Calculated properties

According to r²SCAN+rVV10, cubic HfO2(111) with an Ag2F(01-11) overlayer (remark: this method failed a lab check: work of separation) has a work of separation per unit area of 1.17 J m⁻².
At the r²SCAN+rVV10 level, Tl(0001) bonded to TiO2(001) (brookite type) (remark: this method failed a lab check: a work of adhesion's change between two substrates) shows an interface separation energy of 0.520 J m⁻², a work of adhesion (limited to the metal's work of cohesion) of 0.524 J m⁻² and a θ_c of 83.3 deg.
At the r²SCAN+rVV10 level, VN(100) with an Al(100) overlayer shows a work of separation per unit area of 1.96 J m⁻², a closest atomic contact across the interface of 1.94 Å and a CPD of 0.706 eV.
At the r²SCAN+rVV10 level, Cu(111) with a V3S(110) overlayer shows a work of separation per unit area of 3.12 J m⁻², a closest atomic contact across the interface of 2.51 Å and a CPD of -0.860 eV.
At the r²SCAN+rVV10 level, SrZnO2(001) with a Pd3P2S8(0001) overlayer shows a work of separation per unit area of 0.244 J m⁻², a closest atomic contact across the interface of 3.03 Å and an interfacial dipole shift of -0.428 eV.
According to r²SCAN+rVV10, TlSbTe2(0001) with a MgGeO3(110) overlayer has a work of separation per unit area of 0.257 J m⁻², a closest atomic contact across the interface of 2.82 Å and an interfacial dipole shift of 0.0880 eV.
According to r²SCAN+rVV10, P63/mmc CuS(0001) on Pm-3m SrTiO3(100) (remark: this method failed a lab check: work of separation) has a work of separation per unit area of 0.832 J m⁻².
According to r²SCAN+rVV10, RbAlF4(100) with a CdTe(100) overlayer has a work of separation per unit area of 0.328 J m⁻², a closest atomic contact across the interface of 2.42 Å and an interfacial dipole shift of 1.39 eV.